First-principles data

## RhH(CO)4 adsorbed on Rh(111) precovered with 6.0 CO per nm², 1.01 nm² cell
rev-vdW-DF2 results
remark: a ligand is bound by another atom than usual; an adsorbed state may be short-lived; it may split as it lands
Rh–H bond length in the adsorbate: 1.80 Å

## Al1 N1, carbon–gallium complex (CN–GaAl), ground-state configuration in each charge state
r²SCAN results
remark: not checked against measurements
relaxation volume for q = +1, E_F at the VBM: 6.2 Å³
relaxation volume ΔV_rel of the +1 charge state, Fermi energy at the conduction band edge: 12.9 Å³
dE_f/dε_∥ ((001) biaxial strain, tension positive, charge state +1, E_F = E_VBM): -48 meV/%
rate of change of the formation energy with uniaxial-stress tensile strain along [100], q = +1, Fermi energy at the valence band edge, lowest value over orientations: -54 meV/%
max. dE_f/dε over orientations (uniaxial stress ∥ [100], tensile ε > 0, q = +1, E_F = E_VBM): 3 meV/%